Calculated properties

Formula & Space group & Case & Functional & Remark & Result \\
\hline
cubic TaCr$_2$ & Fd-3m & Cd$_\text{Cr}$ center, sublattice concentration 1/16 & PBEsol & - & density of electronic states g(E) within roughly 0.4 eV on either side of the Fermi level 0.915 states/eV per atom \\
GeSiC & Cm & (010) surface, 6.6 Å film & HSE06 & - & theoretical energy band gap 0.00 eV \\
orthorhombic Pd$_2$CuAl & Pmmm & - & PBEsol & doubtful: it relaxed to a cell whose proportions differ from the given one's by over 8% & mean atomic volume 13.4 Å3/atom \\
tetragonal Ti$_4$NbN$_4$ & I4/m & - & PBEsol & - & density of electronic states g(E) within roughly 0.4 eV on either side of the Fermi level 0.445 states/eV per atom \\
orthorhombic Cd$_3$S$_2$Se (010) surface & Fdd2 & 12.5 Å thick film & r2SCAN & - & EA 4.37 eV \\
TiAuZn2 & Fm-3m & neutral Au-on-Zn antisite, 32-atom cell, from the pure elements & PBEsol & - & ΔE$_f$ -0.32 eV \\
cubic ordered Cs$_{0.5}$Rb$_{0.5}$VN$_2$ & F-43m & - & rMS-RPBEl & - & mean atomic volume 18.4 Å3/atom \\
Pd4Zn2GaSn & P4/mmm & - & r2SCAN & - & cell length a 4.299 angstrom; lattice parameter c 6.515 angstrom \\
ilmenite-type ZnTiO3 & R-3 & Ir substituting for Ti, 25% Ir & r2SCAN & - & total spin magnetic moment of the cell 1 μB; maximum spin magnetic moment on a single atom 0.502 μB \\
trigonal MgPb$_2$SSe$_2$ & P3m1 & - & PBEsol & - & Voigt–Reuss–Hill shear modulus 29.41 GPa; Young's modulus (Voigt–Reuss–Hill average) 75.71 GPa; C11 91.11 GPa; C12 38.80 GPa; C13 45.37 GPa \\
cubic Y$_2$RuNi (110) surface & Fm-3m & 9.5 Å thick film & HSE06 & doubtful: it includes the strain energy of another functional's geometry & surface energy 1.43 J/m^2 \\
monoclinic YHSe$_2$ & P2$_1$/m & sheet, layer count 2 & N12-SX & - & theoretical energy band gap 2.73 eV \\